Simulation summary

Calculations on Cd<sub>2</sub>HgSTe<sub>2</sub> in Cm, No. 8 with Stillinger-Weber (force field) yield a Voigt–Reuss–Hill shear modulus of 21.49 GPa, a Hill-averaged Young's modulus of 56.02 GPa, a ν (Hill average) of 0.303, a polycrystalline longitudinal sound velocity of 3.436 km/s, a polycrystalline shear wave velocity of 1.826 km/s and a Debye temperature (elastic) of 194.2 K.
Calculations on Rb<sub>2</sub>HgSiSe<sub>4</sub> in I-42m, No. 121 with PET-OMat-S (machine-learned potential) yield a Voigt–Reuss–Hill shear modulus of 6.77 GPa, a Hill-averaged Young's modulus of 18.08 GPa, an elastic stiffness coefficient c<sub>11</sub> of 29.67 GPa, an elastic stiffness coefficient c<sub>12</sub> of 11.37 GPa, an elastic stiffness coefficient c<sub>13</sub> of 6.37 GPa and an elastic stiffness coefficient c<sub>33</sub> of 63.57 GPa.
With PET-MAD-S 1.6 (machine-learned potential), we obtain for BeCdSe<sub>2</sub> (beryllium cadmium selenide) in Pmn2<sub>1</sub>, No. 31 a Voigt–Reuss–Hill shear modulus of 28.94 GPa, a Hill-averaged Young's modulus of 74.39 GPa, a ν (Hill average) of 0.285, a polycrystalline longitudinal sound velocity of 4.298 km/s, a polycrystalline shear wave velocity of 2.356 km/s and a Debye temperature (elastic) of 278.1 K.
With PET-OMAD-S (machine-learned potential), we obtain for intermetallic NbW<sub>2</sub>Mo<sub>3</sub> in Amm2, No. 38 a Voigt–Reuss–Hill shear modulus of 92.90 GPa, a Hill-averaged Young's modulus of 248.3 GPa, a ν (Hill average) of 0.336, a polycrystalline longitudinal sound velocity of 5.357 km/s, a polycrystalline shear wave velocity of 2.661 km/s and a Debye temperature (elastic) of 354.4 K.
Calculations on intermetallic W<sub>3</sub>Ru in Pm-3n, No. 223 with PET-OMAD-S (machine-learned potential) yield a Voigt–Reuss–Hill shear modulus of 106.2 GPa, a Hill-averaged Young's modulus of 284.1 GPa, an elastic stiffness coefficient c<sub>11</sub> of 515.5 GPa, an elastic stiffness coefficient c<sub>12</sub> of 181.3 GPa, an elastic stiffness coefficient c<sub>44</sub> of 77.69 GPa and a ν (Hill average) of 0.338.
With PET-OMAD-S (machine-learned potential), we obtain for MgPb3Sn2Te6 in C2/m a Voigt–Reuss–Hill shear modulus of 22.81 GPa, a Hill-averaged Young's modulus of 58.37 GPa, a ν (Hill average) of 0.280, a polycrystalline longitudinal sound velocity of 3.200 km/s, a polycrystalline shear wave velocity of 1.770 km/s and a Debye temperature (elastic) of 186.2 K.
Calculations on RuPdP in F-43m with PET-OMAD-S (machine-learned potential) yield a Voigt–Reuss–Hill shear modulus of 77.23 GPa, a Hill-averaged Young's modulus of 207.7 GPa, an elastic stiffness coefficient c<sub>11</sub> of 429.0 GPa, an elastic stiffness coefficient c<sub>12</sub> of 119.3 GPa, an elastic stiffness coefficient c<sub>44</sub> of 46.53 GPa and a ν (Hill average) of 0.344.
Calculations on Cs<sub>2</sub>MgGeTe<sub>4</sub> in I-42m, No. 121 with PET-OMAD-S (machine-learned potential) yield a Voigt–Reuss–Hill shear modulus of 9.18 GPa, a Hill-averaged Young's modulus of 23.44 GPa, an elastic stiffness coefficient c<sub>11</sub> of 30.30 GPa, an elastic stiffness coefficient c<sub>12</sub> of 10.86 GPa, an elastic stiffness coefficient c<sub>13</sub> of 7.64 GPa and an elastic stiffness coefficient c<sub>33</sub> of 46.32 GPa.
Calculations on In2Al2PSb3 in P3m1 with PET-OMAD-S (machine-learned potential) yield a Voigt–Reuss–Hill shear modulus of 21.96 GPa, a Hill-averaged Young's modulus of 57.48 GPa, an elastic stiffness coefficient c<sub>11</sub> of 76.90 GPa, an elastic stiffness coefficient c<sub>12</sub> of 37.40 GPa, an elastic stiffness coefficient c<sub>13</sub> of 30.95 GPa and an elastic stiffness coefficient c<sub>33</sub> of 100.7 GPa.
With PET-OMat-S (machine-learned potential), we obtain for intermetallic Mg<sub>2</sub>RhAl<sub>3</sub> in P6<sub>3</sub>/mmc, No. 194 a Voigt–Reuss–Hill shear modulus of 43.37 GPa, a Hill-averaged Young's modulus of 112.7 GPa, an elastic stiffness coefficient c<sub>11</sub> of 143.1 GPa, an elastic stiffness coefficient c<sub>12</sub> of 68.07 GPa, an elastic stiffness coefficient c<sub>13</sub> of 62.39 GPa and an elastic stiffness coefficient c<sub>33</sub> of 170.2 GPa.
With MACE-MPA-0 (machine-learned potential), we obtain for K<sub>2</sub>CaCd<sub>2</sub>Te<sub>4</sub> (potassium calcium cadmium telluride) in C2/m, No. 12 a Voigt–Reuss–Hill shear modulus of 8.37 GPa, a Hill-averaged Young's modulus of 21.56 GPa, a ν (Hill average) of 0.288, a polycrystalline longitudinal sound velocity of 2.552 km/s, a polycrystalline shear wave velocity of 1.392 km/s and a Debye temperature (elastic) of 139.4 K.
With SevenNet-0 (machine-learned potential), we obtain for K3VS2Se2 in Cmm2 a Voigt–Reuss–Hill shear modulus of 1.43 GPa, a Hill-averaged Young's modulus of 3.98 GPa, a ν (Hill average) of 0.390, a polycrystalline longitudinal sound velocity of 2.422 km/s, a polycrystalline shear wave velocity of 1.030 km/s and a Debye temperature (elastic) of 88.56 K.
With SevenNet-l3i5 (machine-learned potential), we obtain for Cs<sub>4</sub>MoWO<sub>4</sub>S<sub>4</sub> in C2, No. 5 a Voigt–Reuss–Hill shear modulus of 4.02 GPa, a Hill-averaged Young's modulus of 10.60 GPa, a maximum zone-centre phonon frequency ω<sub>max</sub> of the modelled cell of 906.3 cm^-1, an alloy formation enthalpy from the C2/c parent compounds Cs<sub>2</sub>MoO<sub>2</sub>S<sub>2</sub> and Cs<sub>2</sub>WO<sub>2</sub>S<sub>2</sub> of 0.846 meV atom⁻¹, a ν (Hill average) of 0.319 and a polycrystalline longitudinal sound velocity of 2.034 km/s.
Calculations on GaAlBAs<sub>3</sub> in P3m1, No. 156 with PET-OMat-S (machine-learned potential) yield a Voigt–Reuss–Hill shear modulus of 45.81 GPa, a Hill-averaged Young's modulus of 114.3 GPa, an elastic stiffness coefficient c<sub>11</sub> of 133.1 GPa, an elastic stiffness coefficient c<sub>12</sub> of 42.24 GPa, an elastic stiffness coefficient c<sub>13</sub> of 39.15 GPa and an elastic stiffness coefficient c<sub>33</sub> of 175.3 GPa.
Calculations on CoSbTe in P2<sub>1</sub>3, No. 198 with PBEsol yield a Voigt–Reuss–Hill shear modulus of 78.35 GPa, a Hill-averaged Young's modulus of 190.7 GPa, an elastic stiffness coefficient c<sub>11</sub> of 248.6 GPa, an elastic stiffness coefficient c<sub>12</sub> of 44.12 GPa, an elastic stiffness coefficient c<sub>44</sub> of 65.50 GPa and a maximum zone-centre phonon frequency ω<sub>max</sub> of the modelled cell of 247.1 cm^-1.
With PET-OMat-S (machine-learned potential), we obtain for LiCuIn<sub>2</sub>Se<sub>4</sub> (lithium copper indium selenide) in I-42m, No. 121 a Voigt–Reuss–Hill shear modulus of 18.04 GPa, a Hill-averaged Young's modulus of 47.22 GPa, an elastic stiffness coefficient c<sub>11</sub> of 57.24 GPa, an elastic stiffness coefficient c<sub>12</sub> of 35.80 GPa, an elastic stiffness coefficient c<sub>13</sub> of 32.89 GPa and an elastic stiffness coefficient c<sub>33</sub> of 53.72 GPa.
With PET-OMat-S (machine-learned potential), we obtain for ReVB<sub>2</sub> (rhenium vanadium boride) in Amm2, No. 38 a Voigt–Reuss–Hill shear modulus of 171.6 GPa, a Hill-averaged Young's modulus of 431.3 GPa, a ν (Hill average) of 0.257, a polycrystalline longitudinal sound velocity of 6.832 km/s, a polycrystalline shear wave velocity of 3.909 km/s and a Debye temperature (elastic) of 609.1 K.
With PBEsol, we obtain for Na<sub>2</sub>SrGeBr<sub>6</sub> in R3, No. 146 a Voigt–Reuss–Hill shear modulus of 7.67 GPa, a Hill-averaged Young's modulus of 20.61 GPa, an elastic stiffness coefficient c<sub>11</sub> of 30.78 GPa, an elastic stiffness coefficient c<sub>12</sub> of 17.30 GPa and an elastic stiffness coefficient c<sub>13</sub> of 17.83 GPa.
With MACE-MPA-0 (machine-learned potential), we obtain for ordered MgSe<sub>0.4</sub>Te<sub>0.6</sub> in I-4m2, No. 119 a Voigt–Reuss–Hill shear modulus of 14.54 GPa, a Hill-averaged Young's modulus of 39.05 GPa, an elastic stiffness coefficient c<sub>11</sub> of 66.25 GPa, an elastic stiffness coefficient c<sub>12</sub> of 23.79 GPa, an elastic stiffness coefficient c<sub>13</sub> of 34.90 GPa and an elastic stiffness coefficient c<sub>33</sub> of 53.33 GPa.
With PET-OMat-S (machine-learned potential), we obtain for Ta<sub>2</sub>Zr<sub>2</sub>MoP<sub>5</sub> (tantalum zirconium molybdenum phosphide) in P-6m2, No. 187 a Voigt–Reuss–Hill shear modulus of 97.20 GPa, a Hill-averaged Young's modulus of 242.2 GPa, an elastic stiffness coefficient c<sub>11</sub> of 226.9 GPa, an elastic stiffness coefficient c<sub>12</sub> of 89.78 GPa, an elastic stiffness coefficient c<sub>13</sub> of 119.9 GPa and an elastic stiffness coefficient c<sub>33</sub> of 366.2 GPa.
Calculations on intermetallic Ti<sub>2</sub>Ru<sub>4</sub>IrAl<sub>3</sub> in P4mm, No. 99 with PET-OMat-S (machine-learned potential) yield a Voigt–Reuss–Hill shear modulus of 105.8 GPa, a Hill-averaged Young's modulus of 270.7 GPa, an elastic stiffness coefficient c<sub>11</sub> of 353.6 GPa, an elastic stiffness coefficient c<sub>12</sub> of 132.5 GPa, an elastic stiffness coefficient c<sub>13</sub> of 125.2 GPa and an elastic stiffness coefficient c<sub>33</sub> of 368.9 GPa.
With r2SCAN, we obtain for Ga<sub>4</sub>N<sub>3</sub>P in Cm, No. 8 a Voigt–Reuss–Hill shear modulus of 84.90 GPa, a Hill-averaged Young's modulus of 213.8 GPa, a ν (Hill average) of 0.259, a calculated Vickers hardness (empirical relation) of 12.82 GPa, a polycrystalline longitudinal sound velocity of 6.928 km/s and a polycrystalline shear wave velocity of 3.951 km/s.
With SevenNet-l3i5 (machine-learned potential), we obtain for Cu<sub>2</sub>Ga<sub>2</sub>O<sub>5</sub> (copper gallium oxide) in R3m, No. 160 a Voigt–Reuss–Hill shear modulus of 24.18 GPa, a Hill-averaged Young's modulus of 69.17 GPa, an elastic stiffness coefficient c<sub>11</sub> of 203.2 GPa, an elastic stiffness coefficient c<sub>12</sub> of 160.3 GPa, an elastic stiffness coefficient c<sub>13</sub> of 131.3 GPa and an elastic stiffness coefficient c<sub>33</sub> of 245.4 GPa.
Calculations on CdCN2 in C2/m with PET-OMAD-S (machine-learned potential) yield a Voigt–Reuss–Hill shear modulus of 21.48 GPa, a Hill-averaged Young's modulus of 59.81 GPa, a ν (Hill average) of 0.392, a polycrystalline longitudinal sound velocity of 4.998 km/s, a polycrystalline shear wave velocity of 2.105 km/s and a Debye temperature (elastic) of 301.0 K.
With rVV10, we obtain for AlGeTe<sub>3</sub> in P-31m, No. 162 a Voigt–Reuss–Hill shear modulus of 14.49 GPa, a Hill-averaged Young's modulus of 37.27 GPa, an elastic stiffness coefficient c<sub>11</sub> of 82.76 GPa, an elastic stiffness coefficient c<sub>12</sub> of 26.62 GPa and an elastic stiffness coefficient c<sub>13</sub> of 10.94 GPa.
With PBEsol, we obtain for SrCd2PbTeSe3 in Pm a Voigt–Reuss–Hill shear modulus of 13.45 GPa, a Hill-averaged Young's modulus of 36.33 GPa, a ν (Hill average) of 0.350, a polycrystalline longitudinal sound velocity of 3.132 km/s and a polycrystalline shear wave velocity of 1.504 km/s.
Calculations on Mg4ZnCd3Ga4 in P-43m with PET-OMAD-S (machine-learned potential) yield a Voigt–Reuss–Hill shear modulus of 12.04 GPa, a Hill-averaged Young's modulus of 33.33 GPa, an elastic stiffness coefficient c<sub>11</sub> of 56.01 GPa, an elastic stiffness coefficient c<sub>12</sub> of 43.93 GPa, an elastic stiffness coefficient c<sub>44</sub> of 19.05 GPa and a ν (Hill average) of 0.384.
With PET-MAD-S 1.6 (machine-learned potential), we obtain for intermetallic WRh<sub>7</sub> in Fm-3m, No. 225 a Voigt–Reuss–Hill shear modulus of 136.6 GPa, a Hill-averaged Young's modulus of 349.4 GPa, an elastic stiffness coefficient c<sub>11</sub> of 393.2 GPa, an elastic stiffness coefficient c<sub>12</sub> of 198.7 GPa, an elastic stiffness coefficient c<sub>44</sub> of 171.5 GPa and a ν (Hill average) of 0.279.
With PET-OMat-S (machine-learned potential), we obtain for Mg3RhAl3Si2 in P-62m a Voigt–Reuss–Hill shear modulus of 39.15 GPa, a Hill-averaged Young's modulus of 101.5 GPa, an elastic stiffness coefficient c<sub>11</sub> of 135.3 GPa, an elastic stiffness coefficient c<sub>12</sub> of 53.07 GPa, an elastic stiffness coefficient c<sub>13</sub> of 63.67 GPa and an elastic stiffness coefficient c<sub>33</sub> of 117.8 GPa.
Calculations on S1 Se1 Te1 Zn3 in Imm2 with PET-OMat-S (machine-learned potential) yield a Voigt–Reuss–Hill shear modulus of 25.98 GPa, a Hill-averaged Young's modulus of 67.19 GPa, a ν (Hill average) of 0.293, a polycrystalline longitudinal sound velocity of 4.235 km/s, a polycrystalline shear wave velocity of 2.291 km/s and a Debye temperature (elastic) of 262.8 K.
With PBEsol, we obtain for CdZn4S4Te in R3m a Voigt–Reuss–Hill shear modulus of 27.11 GPa, a Hill-averaged Young's modulus of 71.53 GPa, an elastic stiffness coefficient c<sub>11</sub> of 103.1 GPa, an elastic stiffness coefficient c<sub>12</sub> of 48.77 GPa, an elastic stiffness coefficient c<sub>13</sub> of 41.38 GPa and an elastic stiffness coefficient c<sub>33</sub> of 126.0 GPa.
Calculations on Y<sub>3</sub>Au<sub>2</sub>Si (yttrium gold silicide) in P4/mmm, No. 123 with PET-MAD-S 1.6 (machine-learned potential) yield a Voigt–Reuss–Hill shear modulus of 22.91 GPa, a Hill-averaged Young's modulus of 62.48 GPa, an elastic stiffness coefficient c<sub>11</sub> of 97.01 GPa, an elastic stiffness coefficient c<sub>12</sub> of 68.02 GPa, an elastic stiffness coefficient c<sub>13</sub> of 60.87 GPa and an elastic stiffness coefficient c<sub>33</sub> of 114.9 GPa.